Computed values

ωB97X-D3(BJ) run on gaseous GaH3(NMe3), name: trihydrido(trimethylamine)gallium finished: zero-point vibrational energy (ZPVE) = 3.944 eV